Computed values

r2SCAN+U gives MgV₄O₁₀ (space group P1̄) a dNN(V–O) of 1.62 Å and a dNN(Mg–O) of 2.03 Å.

DFT (r2SCAN) predicts that RbAl(SeO3)(SeO4) (space group R-3m) has a dNN(Se–O) of 1.61 Å, a dNN(Al–O) of 1.85 Å and a dNN(Rb–O) of 3.12 Å.

DFT (r2SCAN) predicts that ScRhSi (space group P6̄2m) has a dNN(Rh–Si) of 2.47 Å and a dNN(Sc–Si) of 2.73 Å.

DFT (r2SCAN) predicts that Mg₂Rh₂In (space group Immm) has a nearest-neighbour spacing d(Rh–Rh) of 2.58 Å, a dNN(Rh–In) of 2.63 Å and a dNN(Mg–Rh) of 2.75 Å.

DFT (r2SCAN) predicts that YZn₂ (space group Fd3̄m) has a nearest-neighbour spacing d(Zn–Zn) of 2.71 Å and a dNN(Y–Zn) of 3.18 Å.

r2SCAN+rVV10 gives C₁₆H₁₅ClN₂O₂S (space group P1̄) a dNN(C–Cl) of 1.73 Å and a dNN(C–S) of 1.74 Å.

DFT (r2SCAN) gives Fr₂Cu₃SnF₁₂ (space group R3̄m) a dNN(Cu–F) of 1.90 Å, a dNN(Sn–F) of 1.98 Å and a dNN(Fr–F) of 3.17 Å.

r2SCAN+U gives RbPuVCl₆ (space group P3̄1c) a dNN(V–Cl) of 2.52 Å, a dNN(Pu–Cl) of 2.74 Å and a dNN(Rb–Cl) of 3.30 Å.